Simulation summary

formula & case & functional & remark & result \\
\hline
free-standing HfO2 slab (parent phase: antipolar orthorhombic Pbca, orientation: (100), cation layers: 6) & indexed with a = 10.0 Å, b = 5.2 Å, c = 5.0 Å, coverage of 1 NH3 per 26 Å² on each surface & r2SCAN+rVV10 & not checked against measurements; sensitive to the arrangement of H; the k-mesh can miss a band edge & bulk-referenced electron affinity (average of the two surfaces) 0.92 eV \\
vacuum-separated Hf0.5Zr0.5O2 (011) slab containing 8 cation planes and constructed from the non-centrosymmetric orthorhombic structure (space group Pca2_1) & polar axis: c, ordering: alternate Hf/Zr planes, surface substitution: O → 2 F, count on each face: 3 per 37 Å² cell & one-shot HSE06 on r2SCAN+rVV10 orbitals and geometries & not checked against measurements; the k-mesh can miss a band edge & depth of the bulk conduction band minimum below the vacuum level of the positive polar face 3.89 eV; depth of the bulk conduction band minimum below the vacuum level of the negative polar face 5.09 eV \\